Q: What does r²SCAN give for orthorhombic Y4Ge2C (No. 64)?
A: The ρ × λ (worst axis) is 434 ×10⁻¹⁶ Ω m².

Q: What does r²SCAN give for monoclinic Na4Yb2GeP4 (No. 9)?
A: The ρ × λ (worst axis) is 253 ×10⁻¹⁶ Ω m² and the transport spin polarization P_t is 32 %.

Q: What does r²SCAN give for tetragonal La6MgAg (No. 139)?
A: The ρ × λ (worst axis) is 76.1 ×10⁻¹⁶ Ω m².

Q: What does r2SCAN+rVV10 give for monoclinic PdBiSb (No. 11)?
A: The ρ × λ (worst axis) is 19.4 ×10⁻¹⁶ Ω m².

Task: estimate the r2SCAN+rVV10 result for La2AuAs (Cmcm).
Answer: ρ × λ (worst axis) 99.5 ×10⁻¹⁶ Ω m²

Q: What does r2SCAN+rVV10 give for tetragonal Ag2AlSnTe4 (No. 82)?
A: The ρ × λ (worst axis) is 80.6 ×10⁻¹⁶ Ω m² and the transport spin polarization P_t is -2 %.

Q: What does r2SCAN+rVV10 give for La8SbAs3Te4 (R-3m)?
A: The ρ × λ (worst axis) is 35.0 ×10⁻¹⁶ Ω m².

Q: What does r²SCAN give for hexagonal Pd2HfGa (No. 194)?
A: The ρ × λ (worst axis) is 19.5 ×10⁻¹⁶ Ω m².

Task: estimate the r²SCAN result for monoclinic Sc6CP2 (No. 14).
Answer: ρ × λ (worst axis) 61.5 ×10⁻¹⁶ Ω m² and transport spin polarization P_t 21 %

Q: What does r²SCAN give for Au5SiSb (P4/mmm)?
A: The ρ × λ (worst axis) is 30.2 ×10⁻¹⁶ Ω m².

Q: What does r²SCAN give for hexagonal Nb2Mn3Ir (No. 194)?
A: The ρ × λ (worst axis) is 38.3 ×10⁻¹⁶ Ω m².

Task: estimate the r²SCAN result for Y2Pd4CuAs3 (P-4m2).
Answer: ρ × λ (worst axis) 29.9 ×10⁻¹⁶ Ω m²

Q: What does r²SCAN give for CaTa4O8 (Cm)?
A: The ρ × λ (worst axis) is 105 ×10⁻¹⁶ Ω m².

Task: estimate the r²SCAN result for orthorhombic Mg11Ir4In9 (No. 65).
Answer: ρ × λ (worst axis) 22.3 ×10⁻¹⁶ Ω m²

Task: estimate the r2SCAN+rVV10 result for tetragonal Sr2Ag4InBi3 (No. 115).
Answer: ρ × λ (worst axis) 111 ×10⁻¹⁶ Ω m²

Q: What does r²SCAN give for tetragonal SrNiRuP2 (No. 119)?
A: The ρ × λ (worst axis) is 29.2 ×10⁻¹⁶ Ω m² and the transport spin polarization P_t is 9 %.

Task: estimate the r²SCAN result for Y5GaSe4 (I4/m).
Answer: ρ × λ (worst axis) 25.5 ×10⁻¹⁶ Ω m²

Q: What does r²SCAN give for trigonal TiPd2Zn2In (No. 164)?
A: The ρ × λ (worst axis) is 18.5 ×10⁻¹⁶ Ω m².

Task: estimate the r²SCAN result for Sc3RuSi3 (Pnma).
Answer: ρ × λ (worst axis) 71.3 ×10⁻¹⁶ Ω m²

Task: estimate the r2SCAN+U+rVV10 result for RbCaMn2I8 (P-3).
Answer: ρ × λ (worst axis) 151 ×10⁻¹⁶ Ω m² and transport spin polarization P_t 100 %

Q: What does r²SCAN give for tetragonal NiPt8 (No. 139)?
A: The ρ × λ (worst axis) is 6.74 ×10⁻¹⁶ Ω m² and the transport spin polarization P_t is 10 %.

Q: What does r²SCAN give for tetragonal Sr2ZnIn7 (No. 115)?
A: The ρ × λ (worst axis) is 61.7 ×10⁻¹⁶ Ω m².

Task: estimate the r²SCAN result for monoclinic Rh2SnSb (No. 11).
Answer: ρ × λ (worst axis) 57.9 ×10⁻¹⁶ Ω m²

Q: What does r²SCAN give for rhombohedral SrCu4P2 (No. 166)?
A: The ρ × λ (worst axis) is 39.4 ×10⁻¹⁶ Ω m².